Simulation summary

the rutile modification of TiO2 ((100) film at -0.5% biaxial strain, space group Pnnm) was studied in DFT-PBEsol (remark: not checked against measurements; its symmetry isn't settled; a negative frequency is imaginary), where its lowest non-acoustic phonon frequency at the gamma point (24-atom cell, LO-TO splitting omitted) equals -10 cm-1 and its Gamma-point frequency of the top optical branch (24-atom cell, nonanalytic term omitted) equals 797 cm-1.
a rutile TiO2 supercell (8 formula units) with 1 Si substituting for Ti (C2/m phase, (001) film, biaxial strain of -2%) was studied in DFT-PBEsol (remark: not checked against measurements), where its lowest non-acoustic phonon frequency at the gamma point (24-atom cell, LO-TO splitting omitted) equals 68 cm-1 and its Gamma-point frequency of the top optical branch (24-atom cell, nonanalytic term omitted) equals 846 cm-1.
a (100) superlattice of rutile TiO2 and SnO2 (2 and 2 cation planes in turn, stress-free, space group Pc) was studied in DFT-PBEsol (remark: not checked against measurements), where its lowest non-acoustic phonon frequency at the gamma point (24-atom cell, LO-TO splitting omitted) equals 103 cm-1 and its Gamma-point frequency of the top optical branch (24-atom cell, nonanalytic term omitted) equals 788 cm-1.
Within DFT-PBEsol, anatase-type TiO2 with Ti-site co-doping by 1 Gd and 1 Ta per 8 formula units (most stable configuration found, fully relaxed cell, P1 symmetry) (remark: not checked against measurements) is found to have a lowest non-acoustic phonon frequency at the gamma point (24-atom cell, LO-TO splitting omitted) of 45 cm-1 and a Gamma-point frequency of the top optical branch (24-atom cell, nonanalytic term omitted) of 908 cm-1.
Within DFT-PBEsol, a (001) superlattice of anatase TiO2 and HfO2 (2 and 2 cation planes in turn, stress-free, space group P21/m) (remark: not checked against measurements) is found to have a lowest non-acoustic phonon frequency at the gamma point (24-atom cell, LO-TO splitting omitted) of 45 cm-1 and a Gamma-point frequency of the top optical branch (24-atom cell, nonanalytic term omitted) of 838 cm-1.
Within DFT-PBEsol, perovskite LaScO3 ((001) film at 0% biaxial strain, space group Pnma) (remark: not checked against measurements) is found to have a lowest non-acoustic phonon frequency at the gamma point (20-atom cell, LO-TO splitting omitted) of 90 cm-1 and a Gamma-point frequency of the top optical branch (20-atom cell, nonanalytic term omitted) of 660 cm-1.
rutile TiO2 with 2 Al_Ti and 1 V_O per 16-f.u. cell (most energetically favorable configuration examined, (001) film with 0% biaxial misfit strain, symmetry Cm) was studied in DFT-PBEsol (remark: not checked against measurements), where its lowest non-acoustic phonon frequency at the gamma point (47-atom cell, LO-TO splitting omitted) equals 66 cm-1 and its Gamma-point frequency of the top optical branch (47-atom cell, nonanalytic term omitted) equals 883 cm-1.
Within DFT-PBEsol, Y-doped SrTiO3 perovskite with 1 Y on Ti sites and 1 interstitial hydrogen per 8 f.u. (most stable configuration found, fully relaxed cell, P1 symmetry) (remark: not checked against measurements) is found to have a lowest non-acoustic phonon frequency at the gamma point (41-atom cell, LO-TO splitting omitted) of 53 cm-1 and a Gamma-point frequency of the top optical branch (41-atom cell, nonanalytic term omitted) of 2735 cm-1.